formula & space group & system & theory & result \\
\hline
rhombohedral lead zirconium oxide (PbZrO$_{3}$) & R$\bar{3}$c, No. 167 & [1$\bar{1}$00], [0001] shear strain component = +3% & HSE06 & mean distance to the nearest neighbour 2.188 Å; shortest distance from O to its first shell of neighbours 2.088 Å; longest distance from O to its first shell of neighbours 2.113 Å \\
trigonal Sb$_{2}$Te$_{3}$ & P$\bar{3}$m1, No. 164 & +3% [1$\bar{1}$00] uniaxial strain, lateral dimensions fixed & HSE06+D3 & mean distance to the nearest neighbour 3.019 Å; shortest distance from Te to its first shell of neighbours 2.983 Å; longest distance from Te to its first shell of neighbours 3.163 Å \\
monoclinic KBrCl$_{6}$ & C2/m, No. 12 & [100], [010] shear strain component = +1.5% & r2SCAN & mean distance to the nearest neighbour 2.302 Å; shortest distance from Cl to its first shell of neighbours 2.016 Å; longest distance from Cl to its first shell of neighbours 2.401 Å \\
4H-GaSe & - & [1$\bar{1}$00], [11$\bar{2}$0] shear strain component = +3% & r2SCAN+D3(BJ) & mean distance to the nearest neighbour 2.439 Å; shortest distance from Se to its first shell of neighbours 2.446 Å; longest distance from Se to its first shell of neighbours 2.467 Å \\
tetragonal intermetallic LaPtAuAl$_{2}$ & P4/nmm, No. 129 & lattice fixed to that of LaPtAuGa$_{2}$ & PBEsol & mean distance to the nearest neighbour 2.674 Å; mean distance from the Al site to its first shell of neighbours 2.556 Å \\
rhombohedral HfTeHI & R3m, No. 160 & [1$\bar{1}$00], [0001] shear strain component = +4.5% & HSE06+D3 & mean distance to the nearest neighbour 2.517 Å; shortest distance from Hf to its first shell of neighbours 2.145 Å; longest distance from Hf to its first shell of neighbours 2.148 Å \\
orthorhombic Ga$_{3}$AlNP$_{3}$ & Pmm2, No. 25 & lattice fixed to that of Ga$_{3}$AlNAs$_{3}$ & r2SCAN & mean distance to the nearest neighbour 2.278 Å; mean distance from the P site to its 4 nearest neighbours 2.387 Å \\
tetragonal Li$_{2}$GeCl$_{4}$ & I4/mmm, No. 139 & lattice fixed to that of Li$_{2}$GeBr$_{4}$ & r2SCAN+rVV10 & mean distance to the nearest neighbour 2.437 Å; mean distance from the Cl site to its 2 nearest neighbours 2.571 Å \\
LaInCdTeSe2 & Pm & on the lattice of LaInZnTeSe2 & r2SCAN & mean distance to the nearest neighbour 2.863 Å; mean distance from the Cd site to its 4 nearest neighbours 2.766 Å \\
monoclinic CoPtIr$_{2}$Ge$_{2}$Si$_{6}$ & Pm, No. 6 & -3% biaxial (001) strain at constant perpendicular cell length & r2SCAN & mean distance to the nearest neighbour 2.331 Å; shortest distance from Ge to its first shell of neighbours 2.329 Å; longest distance from Ge to its first shell of neighbours 3.045 Å \\
cubic tin sulfide (SnS$_{2}$) & Fd$\bar{3}$m, No. 227 & [001], [110] shear strain component = +1.2% & HSE06 & mean distance to the nearest neighbour 2.563 Å; shortest distance from S to its first shell of neighbours 2.560 Å; longest distance from S to its first shell of neighbours 2.570 Å \\
tetragonal intermetallic TaPdNi$_{2}$ & P4/mmm, No. 123 & lattice fixed to that of TaFeNi$_{2}$ & PBEsol & mean distance to the nearest neighbour 2.516 Å; mean distance from the Pd site to its 12 nearest neighbours 2.560 Å \\
monoclinic C$_{3}$H$_{9}$ClSi & P2$_{1}$/m, No. 11 & +3% biaxial (100) strain at constant perpendicular cell length & HSE06+D3 & mean distance to the nearest neighbour 1.219 Å; shortest distance from Cl to its first shell of neighbours 2.100 Å; longest distance from Cl to its first shell of neighbours 2.100 Å \\
monoclinic AsSb$_{5}$ & Cm, No. 8 & -2.4% biaxial (001) strain at constant perpendicular cell length & r2SCAN+D3(BJ) & mean distance to the nearest neighbour 2.758 Å; shortest distance from As to its first shell of neighbours 2.664 Å; longest distance from As to its first shell of neighbours 2.688 Å \\
orthorhombic Ge$_{2}$Si$_{11}$C & Imm2, No. 44 & +2.4% biaxial (100) strain at constant perpendicular cell length & r2SCAN & mean distance to the nearest neighbour 2.317 Å; shortest distance from C to its first shell of neighbours 2.134 Å; longest distance from C to its first shell of neighbours 2.175 Å \\
HfZrTi2Ni4Si4 & Cm & +2.4% uniaxial strain along [100], other dimensions held & r2SCAN & mean distance to the nearest neighbour 2.425 Å; shortest distance from Zr to its first shell of neighbours 2.656 Å; longest distance from Zr to its first shell of neighbours 3.195 Å \\
ε-Ni$_{3}$N & - & -3% [11$\bar{2}$0] uniaxial strain, lateral dimensions fixed & r2SCAN & mean distance to the nearest neighbour 1.848 Å; shortest distance from Ni to its first shell of neighbours 1.844 Å; longest distance from Ni to its first shell of neighbours 1.860 Å \\
rutile GeO$_{2}$ & P4$_{2}$/mnm, No. 136 & +1% [100] uniaxial strain, lateral dimensions fixed & PBEsol & mean distance to the nearest neighbour 1.888 Å; shortest distance from O to its first shell of neighbours 1.888 Å; longest distance from O to its first shell of neighbours 1.929 Å \\
orthorhombic intermetallic YLuAu$_{2}$In$_{4}$ & Amm2, No. 38 & lattice fixed to that of YLuNi$_{2}$In$_{4}$ & r2SCAN & mean distance to the nearest neighbour 2.790 Å; mean distance from the Au site to its 9 nearest neighbours 2.835 Å \\
monoclinic LaAlTeSe & Pm, No. 6 & -2.25% [010] uniaxial strain, lateral dimensions fixed & HSE06 & mean distance to the nearest neighbour 2.713 Å; shortest distance from Se to its first shell of neighbours 2.465 Å; longest distance from Se to its first shell of neighbours 2.566 Å \\
tetragonal intermetallic GaBi & I4/m, No. 87 & lattice fixed to that of InBi & r2SCAN & mean distance to the nearest neighbour 3.022 Å; mean distance from the Ga site to its 9 nearest neighbours 3.084 Å \\
rhombohedral In$_{3}$GaBP$_{5}$ & R3m, No. 160 & lattice fixed to that of In$_{3}$GaBAs$_{5}$ & r2SCAN & mean distance to the nearest neighbour 2.412 Å; mean distance from the P site to its first shell of neighbours 2.520 Å \\
cubic vanadium oxide (VO$_{2}$) & Pa$\bar{3}$, No. 205 & lattice fixed to that of SnO$_{2}$ & r2SCAN & mean distance to the nearest neighbour 2.087 Å; mean distance from the V site to its 6 nearest neighbours 2.087 Å \\
double perovskite Ba$_{2}$YSbO$_{6}$ & - & [110], [001] shear strain component = +4.5% & HSE06 & mean distance to the nearest neighbour 2.194 Å; shortest distance from Y to its first shell of neighbours 2.220 Å; longest distance from Y to its first shell of neighbours 2.221 Å \\